hexagonal In2CN2O2 [#194] by PBEsol => heat of formation -0.73 eV per atom
orthorhombic LaCoSi2 [#63] by r2SCAN (remark: doubtful) => heat of formation -0.71 eV per atom
cubic Ni2CoSi [#216] by HSE06 => heat of formation -0.11 eV per atom
cubic Ru6CoCu [#200] by r2SCAN-L (remark: doubtful: it includes the strain energy of another functional's geometry) => heat of formation 0.40 eV per atom
monoclinic C6Br6 [#14] by r2SCAN+D3(BJ) => heat of formation 0.04 eV per atom
triclinic C16H12N8S2 [#2] by SOGGA (remark: doubtful: it includes the strain energy of another functional's geometry) => heat of formation 0.06 eV per atom
orthorhombic BaRuN3 [#26] by PET-OMAD-S (machine-learned potential) => heat of formation -0.31 eV per atom
trigonal ordered In0.625Ga0.375Se [#156] by MACE-MPA-0+D3(BJ) (machine-learned potential) => heat of formation -0.52 eV per atom
monoclinic CoTi2S4 [#12] by RPA@r2SCAN (remark: doubtful: it includes the strain energy of another functional's geometry) => heat of formation -1.30 eV per atom
Mo2Ag2NiAl3 [P4mm] by BEEF-vdW => heat of formation 0.09 eV per atom
cubic Rh7In [#225] by PBEsol => heat of formation -0.07 eV per atom
monoclinic NaZrPO5 [#15] by r2SCAN => heat of formation -2.99 eV per atom
rhombohedral ScIn2Al2N5 [#160] by r2SCAN => heat of formation -0.97 eV per atom
cubic CsNa2As [#225] by RPA@r2SCAN (remark: doubtful: it includes the strain energy of another functional's geometry) => heat of formation -0.44 eV per atom
rhombohedral Ni2ZnSn4 [#166] by PBEsol => heat of formation -0.21 eV per atom
tetragonal W4NbMo5 [#123] by PET-OMat-S (machine-learned potential) => heat of formation -0.04 eV per atom
rhombohedral Sc3In2Al2N7 [#160] by PBEsol => heat of formation -1.14 eV per atom
monoclinic In2Al2SeS3 [#12] by PBEsol => heat of formation -0.73 eV per atom
rhombohedral InCuO [#166] by PBEsol => heat of formation -0.36 eV per atom
MgYCu2 [P63/mmc] by PBEsol => heat of formation -0.20 eV per atom
tetragonal Zr2WGe2 [#127] by PET-MAD-S 1.6 (machine-learned potential) => heat of formation -0.63 eV per atom
InSc7N8 [R-3m] by SevenNet-0 (machine-learned potential) => heat of formation -1.68 eV per atom
hexagonal TiNbGaC [#187] by TM => heat of formation -0.79 eV per atom
monoclinic W4S6TeSe [#6] by rev-vdW-DF2 => heat of formation -0.77 eV per atom